DFT results

[PBEsol on HSE06 geometries] wurtzite AlN in P63mc, Be on Al's site next to a vacancy of Al, charge -1, spin 3/2, about Cs symmetry, nucleus: Al with 4 N at 1.87 to 1.89 Å, 5.02 Å from the atom with the most spin (remark: a state with opposed spins is lower; the ground state is unsure; the isotropic part lacks core polarization): ²⁷Al isotropic hyperfine coupling constant = -6.86 MHz, b(²⁷Al) = (A_∥ − A_iso)/2 = 0.40 MHz